First-principles data

## orthorhombic Ga2Se3 (Imm2), electrons
HSE06 + SOC results
peak τ-scaled power factor σS²/τ at 300 K: 6.6 ×10¹⁰ W/(m K² s)
peak τ-scaled power factor σS²/τ at 600 K: 20 ×10¹⁰ W/(m K² s)
peak τ-scaled power factor σS²/τ at 900 K: 39 ×10¹⁰ W/(m K² s)